Simulation summary

Task: estimate the DFT (PBE) result for the ordered SnSi₁.₅Ge₀.₅C₂(11-20) surface in P3m1 (film thickness 6.9 Å).
Answer: electron affinity 4.4 eV

Task: estimate the PBE+D3(BJ) result for the InBAsP(100) surface in Pmn2₁ (film thickness 7.4 Å).
Answer: electron affinity 4.1 eV

Q: What does PW91 give for the Li₂SnN₂(10-11) surface in P-3m1 (film thickness 7.6 Å)?
A: The electron affinity is 2.7 eV.

Task: estimate the DFT (PBEsol) result for the β-CuCl(10-10) surface (film thickness 13.3 Å).
Answer: electron affinity 4.3 eV